Computed values

In<sub>2</sub>GaSeS<sub>3</sub> [P3m1, #156], P = 6 GPa; PBE+D3(BJ); calculated E<sub>g</sub> 0.00 eV